We ran r2SCAN shifted to the HSE06 gap on MgTi2O5 (Cmcm) and found that its absorption threshold for vertical transitions at α = 1 μm⁻¹ is 4.59 eV, its calculated optical absorption onset relative to Eg is 0.07 eV, its absorption threshold for vertical transitions at α = 10 μm⁻¹ is 5.88 eV, its optical absorption coefficient for vertical transitions at a wavelength of 589 nm is 0.00 per μm and its limiting efficiency of a 0.5-micrometre-thick solar cell based on the direct absorption spectrum is 0.0 %.
When CeNiNpO6 (P-31c) is calculated with r2SCAN+U shifted to the HSE06 gap, the absorption threshold for vertical transitions at α = 1 μm⁻¹ is 3.16 eV, the calculated optical absorption onset relative to Eg is 0.26 eV, the absorption threshold for vertical transitions at α = 10 μm⁻¹ is 3.34 eV, the optical absorption coefficient for vertical transitions at a wavelength of 589 nm is 0.00 per μm and the limiting efficiency of a 0.5-micrometre-thick solar cell based on the direct absorption spectrum is 2.8 %.
When RbNaTeCl6 (P312) is calculated with r2SCAN+rVV10 shifted to the HSE06 gap, the absorption threshold for vertical transitions at α = 1 μm⁻¹ is 3.91 eV, the calculated optical absorption onset relative to Eg is 0.04 eV, the absorption threshold for vertical transitions at α = 10 μm⁻¹ is 3.96 eV, the optical absorption coefficient for vertical transitions at a wavelength of 589 nm is 0.00 per μm and the limiting efficiency of a 0.5-micrometre-thick solar cell based on the direct absorption spectrum is 0.1 %.
When CaCdUF8 (I-4m2) is calculated with r2SCAN+U shifted to the HSE06 gap, the absorption threshold for vertical transitions at α = 1 μm⁻¹ is 5.23 eV, the calculated optical absorption onset relative to Eg is 1.79 eV, the absorption threshold for vertical transitions at α = 10 μm⁻¹ is 6.96 eV, the optical absorption coefficient for vertical transitions at a wavelength of 589 nm is 0.00 per μm and the limiting efficiency of a 0.5-micrometre-thick solar cell based on the direct absorption spectrum is 0.1 %.